formula	space group	case	theory	remark	result
Al2SbAs	P-4m2	Zn_Al, ordered alloy	DD-RSH-CAM	spin-orbit coupling matters here, and is left out; may be too deep; not converged with the cell's size; this method missed its lab check	(-/0) level relative to the valence band maximum 0.36 eV; (-/0) level's depth below the conduction band minimum 1.06 eV
wurtzite AlN	P63mc	Li_Al-Ga_Al complex, Q = +1, S = 3/2, point group ~Cs	HSE06	-	N↑ − N↓ summed over all Al atoms 0.00 electrons; N↑ − N↓ summed over all Ga atoms 0.00 electrons; N↑ − N↓ summed over all Li atoms 0.13 electrons; N↑ − N↓ summed over all N atoms 2.88 electrons